Formula & Space group & Method & Remark & Density [g/cm^3] & expt. \\
\hline
RuTa & P4/nmm & r2SCAN & doubtful & 14.62 & RuTa (L1_0, P4/mmm): density 14.83 g/cm³ \\